| Compound | Symmetry | Case | Method | Largest Ge–ligand distance in the first coordination shell [angstrom] | Mean lateral strain ε_lat [%] |
|---|---|---|---|---|---|
| Ge4SSe3 | Pm, no. 6 | +2% uniaxial strain parallel to [100] | r2SCAN+rVV10 | 2.573 | -0.474 |
| orthorhombic GeS | Pnma, no. 62 | -1% uniaxial strain parallel to [010] | rev-vdW-DF2 | 2.467 | 0.590 |